First-principles data

ZrRhGa (space group P-62m) / vdW-DF-cx / ΔEf: -0.85 eV per atom
La2Sb2O4I3Br (space group I4mm) / rev-vdW-DF2 / ΔEf: -2.11 eV per atom
La2PbHfO6 (space group R3) / LAK / ΔEf: -3.34 eV per atom
Au2CdSiTe4 (space group I-42m) / PET-MAD-S 1.6 (machine-learned potential) / ΔEf: -0.15 eV per atom
B6PBi3Sb2 (space group P3m1) / GAM / ΔEf: 0.75 eV per atom
Ba2CaAs2 (space group Ibam) / PBEsol / ΔEf: -1.10 eV per atom
Fe3Si2 (space group R-3m) / r2SCAN (remark: doubtful: it includes the strain energy of another functional's geometry) / ΔEf: -0.15 eV per atom
LiYbGa (space group P-6m2) / r²SCAN-L (remark: doubtful: it includes the strain energy of another functional's geometry) / ΔEf: -0.33 eV per atom
AlPO4 (space group P21) / TPSS (remark: doubtful: it includes the strain energy of another functional's geometry) / ΔEf: -2.69 eV per atom; vs experiment: AlPO4 (phase not stated): formation enthalpy = -1733.8 kJ/mol (single crystal, 298 K)
Mg3HgZn2S6 (space group P1), P1 order with 50% unlike pairs / PBEsol / ΔEf: -1.00 eV per atom
LaPdPtGe2 (space group C2) / PBEsol / ΔEf: -0.90 eV per atom
GaSn (space group P-6m2) / HSE06 (remark: doubtful: it includes the strain energy of another functional's geometry) / ΔEf: 0.15 eV per atom
MnFe2Pt2Ni (space group P4/mmm) / AM05 (remark: not the ground state) / ΔEf: -0.11 eV per atom
Ti5C2N3 (space group Immm) / HSE06 / ΔEf: -1.55 eV per atom
Rb4HfO4 (space group I-42m) / PBEsol / ΔEf: -1.99 eV per atom
Fe6IrGa (space group R-3m) / r²SCAN+rVV10 (remark: doubtful: it includes the strain energy of another functional's geometry) / ΔEf: -0.13 eV per atom
Ta4V3CrFe4 (space group P2/m) / PBEsol / ΔEf: -0.23 eV per atom
As4SeS (space group P-3m1) / r²SCAN+rVV10 / ΔEf: -0.03 eV per atom
LaBiS (space group P4/nmm) / PET-MAD-S 1.6 (machine-learned potential) / ΔEf: -1.71 eV per atom
Ag2UO4 (space group I4/mmm) / PBEsol / ΔEf: -1.67 eV per atom
PbCdSnS3 (space group P3m1) / PET-OMAD-S (machine-learned potential) / ΔEf: -0.52 eV per atom
ZrPt2Ni (space group I4/mmm) / PET-OMat-S (machine-learned potential) / ΔEf: -0.84 eV per atom
MoW7 (space group P4/mmm) / RPA@r²SCAN / ΔEf: -0.01 eV per atom
TaVAu4Ni2 (space group C222) / PET-OMat-S (machine-learned potential) / ΔEf: -0.02 eV per atom